- 4H-SiC(000-1) with H on all other sites, reaction SiH2(g) + CH3* → CH2(SiH3)* (insertion in a surface bond) at a surface C atom, with an H-terminated C neighbour, 0.98 nm² supercell: r2SCAN+rVV10 Si-C internuclear distance across the new bond in the optimized product structure 1.88 Å, Si-H internuclear distance across the new bond in the optimized product structure 1.49 Å
- α-cristobalite SiO2(101) with a single-silanol density of 4.9 × 10^14 cm⁻², etch step (*O)2SiF2 + CF2(g) → (*O)SiF2-CF2-*O (CF2 inserting into the Si-O back bond; once the site has reacted with 1 HF), cell area 1.63 nm²: r2SCAN+rVV10 equilibrium length of the newly formed Si-C bond in the optimized product structure 1.91 Å, equilibrium length of the newly formed O-C bond in the optimized product structure 1.35 Å